Within r2SCAN ΔSCF, In on Si's site next to interstitial Ni in diamond cubic Si in Fd-3m (charge -1, atom: Ni with 6 Si at 2.32 to 2.37 Å and 1 In at 3.07 Å, part of the defect) (remark: such values missed their lab check, which had only other elements; one k-point can split like atoms by about 0.3 eV) is found to have a Ni 2p core-level shift with respect to the nickel interstitial in the 0 charge state of -0.38 eV, a Ni 2p initial-state CLS vs. Ni_i (q = 0) of -0.32 eV and a final-state screening term in ΔE_B(Ni 2p) relative to Ni_i(q = 0) of -0.06 eV.